Simulation summary

SrCa₂Ga₂ (space group I4/mmm, tetragonal), (100) surface plane, 9.7 Å thick | HSE06 hybrid DFT | calculated energy band gap 0.00 eV
BaSnO2 (space group Pmmn) | MACE-MPA-0 (machine-learned potential) | mean atomic volume 25.5 Å³ per atom
TaNiAl₂ (space group P4/mmm, tetragonal) | DFT (PBEsol) | c13 132.1 GPa | c33 223.6 GPa | c44 124.8 GPa | Hill-averaged Poisson ratio 0.282 | longitudinal sound speed in the polycrystalline material 5.726 km/s | vt (polycrystal) 3.155 km/s
BaPdCuGa (space group R3m, rhombohedral), (112̄0) surface plane, 8.7 Å thick | WC | workfunction 3.01 eV